DFT results

PBE gives an alpha-tungsten disilicide(110) slab (6.8 Å film) an E_vac − E_F of 4.34 eV. Measurements on WSi2 (I4/mmm) find a work function of 4.7 eV (approximate mid-value of reported values).
PW91 gives Ti3VO8 in C2/m, no. 12 a net spin moment of 0.08 μ_B/atom.
HSE06@PBE gives a sheet of Bi2InSbS2Te4 in Pm (2 layers) (remark: doubtful) an electron affinity (EA) of 4.22 eV.
LDA predicts that a cubic boron phosphide(110) slab (4.8 Å film) has a γ_surf of 2.41 J m-2.
MACE-MPA-0 (machine-learned potential) gives NbMo in P2/m, no. 10 (remark: without LO-TO splitting) a highest phonon wavenumber at q = 0 (without LO–TO splitting) of 237 cm-1.
rev-vdW-DF2 predicts that a sheet of 2H-WTe2 in P63/mmc (4 layers) has a cleaving energy of 0.35 J m-2.
PBE predicts that a Sn atom occupying an In lattice site (site 3 of 3) in In3Ga4P5As2 in Cm, no. 8 (16.7% Sn) has a lattice parameter a of 17.84 angstrom, a unit-cell parameter b of 4.093 angstrom, a lattice parameter c of 10.02 angstrom, a mean dopant–neighbour distance over the 4 closest atoms of 2.626 angstrom and a ΔV_atom/V_atom of 1.198 %.
PBE+D4 gives a LiAgF2(11-20) slab in P6_3/mmc, no. 194 (7.3 Å film) a computed lowest direct bandgap of 1.881 eV.